Simulation summary

Formula	Space group	System	Method	Theoretical band gap [eV]
HgSn2MgSe4	Imma, No. 74	Imma site ordering, fraction of unlike pairs = 62%	DFT (r2SCAN)	0.00
InKP2S7	C2, No. 5	-	evGW@r2SCAN	4.13